First-principles data

A (100)-oriented slab of zirconium germanide Zr₂Ge (approximately 8 Å thick) was studied in HSE06 hybrid DFT, where its average DOS within approximately ±0.2 eV of the Fermi level equals 0.904 states/eV per atom. Within r2SCAN+D3(BJ), a sheet of SbNbSe4 (C2/m) (1 layer) (remark: doubtful: the cells may differ in a second way, such as a distortion that only some of them made, so their differences needn't come from the stated change) is found to have an average DOS within approximately ±0.2 eV of the Fermi level of 0.182 states/eV per atom.